First-principles data

- Cd3ZnSe4 (space group P-43m, no. 215), N_Se: r²SCAN+rVV10 with HSE06 band edges (remark: further charges may be stable) transition level above valence band (0/-1) 0.21 eV, transition level below conduction band (0/-1) 1.49 eV
- Ca2Ge (space group Fm-3m), interstitial H, in the growth that favours it most: r²SCAN with HSE06 band edges (remark: further charges may be stable) formation energy with Fermi level at valence band top (charge +1) 0.06 eV, formation energy with Fermi level at valence band top (charge 0) 1.00 eV, formation energy with Fermi level at valence band top (charge -1) 1.83 eV
- aluminum nitride (AlN), vacancy-mediated Si diffusion on the Al sublattice, q=-2: RPA+ on HSE06's orbitals (remark: this method missed its lab check) migration barrier (within the (0 0 1) plane) 3.29 eV
- Ba4Ru3O10(001) (space group Cmce, no. 64), half a layer of O termination above RuO2: r²SCAN moment within spheres of topmost atoms (Ru) 1.04 μB
- RuGa3(100) (space group P42/mnm, no. 136), RuGa2 termination above RuGa2, from the bulk band edges: r²SCAN ionization potential 4.58 eV
- monoclinic zirconium dioxide, nearest-neighbor V_Zr–H_i pair: PBE0 (remark: the host may rearrange around v_Zr–H_i(-5); v_Zr–H_i(-5) may not be converged; at or just beyond a band edge in HSE06) transition level above valence band (-3/-5) 5.62 eV, transition level below conduction band (-3/-5) 0.35 eV
- magnesium hexafluoroantimonate (MgSb2F12) (space group C2, no. 5): r²SCAN+rVV10 exfoliation energy 14.9 meV/Å², exfoliation energy 20 meV/atom, exfoliation energy from a better stacking 15.1 meV/Å²
- MgZr3N(100) (space group Pm-3m, no. 221), Zr2N termination above MgZr: r²SCAN work function 3.34 eV
- NaPrSe2 (space group R-3m): r²SCAN+rVV10 (remark: 4f levels left out) energy above hull 0.0 meV/atom, density 4.89 g/cm³
- K2UO4 (space group I4/mmm), F on O's site, site 4e at 0 0 0.15: HSE06 transition level above valence band (+1/0) 2.28 eV, transition level below conduction band (+1/0) 1.64 eV
- ZnInGeAs3 (space group Cm), As vacancy, site 2a at 0.51 0 0.23: r²SCAN+rVV10 with HSE06 band edges (remark: further charges may be stable) unpaired electrons (charge +1) 0.00, unpaired electrons (charge 0) 1
- iron orthoniobate (FeNbO4) (space group C2/m, no. 12), (010) slab, half a layer of FeNbO4 termination above FeNbO4: r²SCAN+U moment within spheres of topmost atoms (Fe) 3.88 μB
- K2LiAlP2 (space group Ibam, no. 72), V_P: HSE06 transition level above valence band (+2/+1) 0.33 eV, transition level below conduction band (+2/+1) 2.32 eV, transition level above valence band (+1/0) 1.82 eV, transition level below conduction band (+1/0) 0.82 eV, transition level above valence band (0/-1) 2.58 eV, transition level below conduction band (0/-1) 0.07 eV
- magnesium chromate (MgCrO4) (space group Cmcm, no. 63), O_i, in equilibrium with the competing phases the host would decompose into: r²SCAN with HSE06 band edges formation energy with Fermi level in mid gap 2.76 eV
- gallium(III) arsenide (GaAs), nearest-neighbor Ga_As–Sn_Ga pair: HSE06 (remark: Ga_As–Sn_Ga(+1) can rearrange into a lower defect; shallow levels aren't counted) highest stable charge 1 e
- Hf2MoO6(01-1) (space group P-1, no. 2), O termination above O and Hf2MoO2: r²SCAN+U surface energy 0.95 J/m²